crystal  symmetry  functional  remark  formation energy from the elements [eV atom⁻¹]
Ba2HFBr2  No. 115  r2SCAN+rVV10  -  -2.69
In2Pt2LaB  No. 123  r2SCAN  -  -0.56
BiGaTeSe  No. 8  r2SCAN+SOC  doubtful: it includes the strain energy of another functional's geometry  -0.22
HgZn4STe4  No. 160  r2SCAN  -  -0.50